Simulation summary

formula  symmetry  system  method  remark  result
ordered Hf0.5Zr0.5O2  Pc, #7  chromium-for-hafnium substitution (Cr_{Hf}), polar orthorhombic phase, Hf and Zr in alternate (001) planes, charge 0, spin 1, about C1 symmetry, nucleus: Cr with 6 O at 1.79 to 2.15 Å, part of the defect and with the most spin  PBEsol on HSE06 geometries  not checked against measurements  quadrupole coupling eQVzz/h of ⁵³Cr 22.0 MHz
zinc-blende Si0.5Ge0.5  -  chromium-for-silicon substitution (Cr_{Si}), an ordered alloy, charge 0, spin 1, about Td symmetry, nucleus: Cr with 4 Ge at 2.48 Å, part of the defect and with the most spin  r²SCAN on HSE06 geometries  not checked against measurements; may be spin-contaminated  quadrupole coupling eQVzz/h of ⁵³Cr 0.00 MHz
sinoite (Si2N2O)  -  chromium-for-silicon substitution (Cr_{Si}), charge -1, spin 3/2, about C1 symmetry, nucleus: Cr with 1 O at 1.84 Å and 3 N at 1.91 to 1.92 Å, part of the defect and with the most spin  HSE06  not checked against measurements  quadrupole coupling eQVzz/h of ⁵³Cr 33.1 MHz; field-gradient asymmetry η 0.68